Simulation summary

Q: What does Boltzmann equation in r2SCAN give for Sr2ZnSi2O7 [P-421m]?
A: The share of the lattice thermal conductivity that is tunnelling between modes at 300 K by the Boltzmann equation in r2SCAN is 15.99 %, the ratio of the best direction's lattice thermal conductivity to the worst's at 300 K by the Boltzmann equation in r2SCAN is 1.22, the lattice thermal conductivity in its worst direction at 300 K by the Boltzmann equation in r2SCAN is 2.03 W/(m K), the mean width of the phonons, as a share of their frequency, in r2SCAN at 300 K is 3.3 % and the mean lattice thermal conductivity at 300 K by the Boltzmann equation in r2SCAN is 2.34 W/(m K).

Experimentally, LaAs (Fm-3m) has a cohesive energy of 1039 kJ/mol, or 5.384 eV per atom (heats of formation).
Q: What does DFT (r2SCAN) give for rocksalt lanthanum monoarsenide?
A: The density is 5.96 g/cm³, the energy above competing phases is -270 meV/atom and the cohesive energy is 5.24 eV/atom.

In experiments on Si (cubic, Fd-3m), the superconducting temperature is 0.35 K (heavily boron-doped, above solubility limit).
Q: What does DFT (r2SCAN) give for elemental silicon (Si) (carriers: electrons, per-atom: 0.05)?
A: The superconducting temperature with 0.05 electrons per atom in r2SCAN is 0.0 K, the superconducting temperature by anisotropic theory with 0.05 electrons per atom in r2SCAN is 0.0 K, the electron-phonon coupling λ with 0.05 electrons per atom in r2SCAN is 0.17 and the logarithmic mean energy of the phonons that couple with 0.05 electrons per atom in r2SCAN is 27.9 meV.

Task: estimate the Meep, on r2SCAN with the gap of HSE06 result for InAg6F12 [R-3].
Answer: wire-grid extinction ratio at 193 nm 4.6 dB and wire-grid transmittance at 193 nm 64 %

Task: estimate the DFT (r2SCAN) result for the (10-10) surface of Sc3SeS2 [P63/mmc].
Answer: surface energy 0.79 J/m²

Q: What does DFT (r2SCAN) give for the (11-20) surface plane of C3A (Ca3Al2O6) [R-3]?
A: The surface energy is 1.43 J/m².

Q: What does r2SCAN's bands fitted to HSE06's (with spin-orbit coupling) give for GaS2 [P-1]?
A: The band gap of the bands used, in HSE06 with spin-orbit coupling is 2.15 eV.

Q: What does a photodiode's simulation (drift-diffusion, with HSE06's gap and carriers and r2SCAN's spectrum) give for kesterite SnZnAg2Te4?
A: The photodiode bandwidth is 27.63 GHz, the bandwidth-efficiency product is 27.58 GHz, the saturation current density is 2872.3 A/cm² and the quantum efficiency at 980 nm is 100 %.